First-principles data

At the r²SCAN with semicore states level, an In atom (bonded to 5 O at 2.03 to 2.30 Å) in amorphous InGaZnO4 of low density (4.75 g/cm³) (defect-free, quenched sample 1) (remark: such values missed their lab check, which had only other elements; a learned potential made the glass) shows a ¹¹⁵In C_Q of -334 MHz.